Q: What does LAK give for a neutral Ge interstitial in SnSi5Ge6 (Pm) (24-atom cell, from the pure elements) (remark: doubtful: it includes the strain energy of another functional's geometry)?
A: The ΔE_f is 4.64 eV.

Q: What does PET-OMat-S (machine-learned potential) give for a neutral N monovacancy (VN) (site 2 of 2) in Zr₅C₂N₃ (R3̄m, #166) (40 atoms per supercell, pure elements as reference)?
A: The ΔE_f is 3.36 eV.

Q: What does r2SCAN meta-GGA give for a neutral Si-on-Ge antisite (site 2 of 2) in Ge3SiO8 (C2/m) (36-atom cell, from the pure elements) (remark: doubtful)?
A: The ΔE_f is -2.99 eV.

Q: What does PET-OMat-S (machine-learned potential) give for a neutral Sn monovacancy (VSn) in GeSiCSn (R3m, #160) (28 atoms per supercell, pure elements as reference)?
A: The ΔE_f is 3.60 eV.